Simulation summary

Crystal	Case	Functional	Formation energy [eV per atom]
Sn₂PNCl₂	two-dimensional crystal	r2SCAN+SOC	-0.29